DFT results

Compound	Symmetry	System	Functional	Remark	Result
Si	Fd-3m, No. 227	Hf on Si's site at the 30° Shockley partial, Burgers vector 1/6⟨112⟩, line along ⟨110⟩, glide plane (111), core structure: glide set, with its core atoms paired along the line, one defect per 15.4 Å of line	r²SCAN	this method missed its lab check	segregation energy to the dislocation with E_F at VBM + 0.14 eV, sign chosen so that positive means attraction 1.12 eV; segregation energy to the dislocation with E_F at VBM + 0.73 eV, sign chosen so that positive means attraction 1.12 eV
GaAs	F-43m, No. 216	N on As's site at the Ga core of the 90° Shockley partial, Burgers vector 1/6⟨112⟩, line along ⟨110⟩, glide plane (111), core structure: glide set, with the double-period reconstruction, one defect per 16.0 Å of line	dielectric-dependent r2SCAN hybrid on r2SCAN geometries	the same calculation in r2SCAN missed its lab check in Si	E_b to the dislocation (q = 0, E_b > 0 attractive) 0.62 eV
InP	F-43m, No. 216	Mg on In's site at the P core of the 90° Shockley partial, Burgers vector 1/6⟨112⟩, line along ⟨110⟩, glide plane (111), core structure: glide set, with the double-period reconstruction, one defect per 16.7 Å of line	HSE06 on r2SCAN geometries	the same calculation in r2SCAN missed its lab check in Si; includes the potential of a charged line, which depends on the cell	E_b to the dislocation (q = -1, E_b > 0 attractive) 0.61 eV
GaP	F-43m, No. 216	As on Ga's site at the P core of the Lomer edge dislocation, Burgers vector 1/2⟨110⟩, line along ⟨110⟩, glide plane (001), core structure: 5/7 ring, one defect per 15.4 Å of line	dielectric-dependent r2SCAN hybrid on r2SCAN geometries	the same calculation in r2SCAN missed its lab check in Si; may be much too strong, as the cell's other dislocations add to the shear; the crystal between the cell's cores is strongly sheared	binding energy to the dislocation (positive = attractive) for a mid-gap Fermi level, charge state 0 at the core and +1 in the bulk 1.19 eV
SiC	P63mc, No. 186	Ta on Si's site at the C core of the basal 30° Shockley partial, 4H polytype, Burgers vector 1/3⟨1-100⟩, line along ⟨11-20⟩, glide plane (0001), core structure: glide set, with its core atoms paired along the line, one defect per 12.3 Å of line	HSE06 on r2SCAN geometries	the same calculation in r2SCAN missed its lab check in Si	E_b to the dislocation (q = +1, E_b > 0 attractive) 0.80 eV; E_b to the dislocation (q = 0, E_b > 0 attractive) 1.60 eV
AlN	P63mc	interstitial Li at the perfect basal screw dislocation, Burgers vector 1/3⟨11-20⟩, line along ⟨11-20⟩, core structure: shuffle set, in the middle of a six-membered ring, one defect per 12.4 Å of line	r²SCAN	this method missed its lab check in Si	segregation energy to the dislocation with E_F at VBM + 0.28 eV, sign chosen so that positive means attraction 0.24 eV; segregation energy to the dislocation with E_F at VBM + 4.6 eV, sign chosen so that positive means attraction 3.28 eV
GaN	P63mc, No. 186	Y on Ga's site at the perfect basal screw dislocation, Burgers vector 1/3⟨11-20⟩, line along ⟨11-20⟩, core structure: shuffle set, in the middle of a six-membered ring, one defect per 12.7 Å of line	r²SCAN	this method missed its lab check in Si	segregation energy to the dislocation with E_F at VBM + 0.16 eV, sign chosen so that positive means attraction 1.73 eV; segregation energy to the dislocation with E_F at VBM + 2.15 eV, sign chosen so that positive means attraction 1.73 eV
GaSb	F-43m	Ga vacancy at the Ga core of the 90° Shockley partial, Burgers vector 1/6⟨112⟩, line along ⟨110⟩, glide plane (111), core structure: glide set, with the double-period reconstruction, one defect per 17.3 Å of line	HSE06 on r2SCAN geometries	the same calculation in r2SCAN missed its lab check in Si; includes the potential of a charged line, which depends on the cell; an electronic state is unsure	segregation energy to the dislocation with E_F at VBM + 0.1 eV, sign chosen so that positive means attraction 1.90 eV; segregation energy to the dislocation with E_F at VBM + 0.68 eV, sign chosen so that positive means attraction 0.41 eV
Ge	Fd-3m, No. 227	Zn on Ge's site at the perfect screw dislocation, Burgers vector 1/2⟨110⟩, line along ⟨110⟩, core structure: glide set, reconstructed with a double period, one defect per 16.1 Å of line	HSE06 on r2SCAN geometries	the same calculation in r2SCAN missed its lab check in Si; an electronic state is unsure	E_b to the dislocation (q = -2, E_b > 0 attractive) 0.40 eV
CdTe	F-43m, No. 216	In on Cd's site at the Cd core of the 30° Shockley partial, Burgers vector 1/6⟨112⟩, line along ⟨110⟩, glide plane (111), core structure: glide set, unreconstructed, one defect per 18.5 Å of line	HSE06 on r2SCAN geometries	the same calculation in r2SCAN missed its lab check in Si; only the best place tried, as it's hardly bound or is repelled; includes the potential of a charged line, which depends on the cell	E_b to the dislocation (q = +1, E_b > 0 attractive) -0.18 eV
Nb	Im-3m, No. 229	Ti on Nb's site at the 1/2⟨111⟩ edge dislocation, slip vector 1/2⟨111⟩ on (110), line sense along ⟨112⟩, one defect per 8.0 Å of dislocation length	GGA-PBEsol	the same calculation in r2SCAN missed its lab check in other metals	binding energy to the dislocation (positive = attractive) 0.30 eV
Ti	P63/mmc, No. 194	interstitial C at the prismatic ⟨a⟩ edge dislocation, b = 1/3⟨11-20⟩, line direction [0001], slip plane (1-100), one defect per 9.2 Å of dislocation line	GGA-PBEsol	the same calculation in r2SCAN missed its lab check in other metals	binding energy to the dislocation (positive = attractive) 0.16 eV
C	Fd-3m, No. 227	Al on C's site at the 30° Shockley partial, Burgers vector 1/6⟨112⟩, line along ⟨110⟩, glide plane (111), core structure: glide set, with its core atoms paired along the line, one defect per 10.1 Å of line	HSE06 on r2SCAN geometries	the same calculation in r2SCAN missed its lab check in Si	segregation energy to the dislocation with E_F at VBM + 0.07 eV, sign chosen so that positive means attraction 3.18 eV; segregation energy to the dislocation with E_F at VBM + 5.13 eV, sign chosen so that positive means attraction 2.38 eV
AlAs	F-43m	S on As's site at the Al core of the 90° Shockley partial, Burgers vector 1/6⟨112⟩, line along ⟨110⟩, glide plane (111), core structure: glide set, with the double-period reconstruction, one defect per 16.1 Å of line	HSE06 on r2SCAN geometries	the same calculation in r2SCAN missed its lab check in Si; includes the potential of a charged line, which depends on the cell	E_b to the dislocation (q = +1, E_b > 0 attractive) 0.69 eV
ZnS	F-43m, No. 216	S on Zn's site at the S core of the 30° Shockley partial, Burgers vector 1/6⟨112⟩, line along ⟨110⟩, glide plane (111), core structure: glide set, unreconstructed, one defect per 15.2 Å of line	r²SCAN	this method missed its lab check in Si; the clean core has a lower form, which was corrected for; the core shifts or is rebuilt, so it depends on the defects' spacing	E_b to the dislocation (q = 0, E_b > 0 attractive) 1.25 eV; E_b to the dislocation (q = +1, E_b > 0 attractive) 1.99 eV; E_b to the dislocation (q = -1, E_b > 0 attractive) 0.50 eV; E_b to the dislocation (q = -2, E_b > 0 attractive) 0.34 eV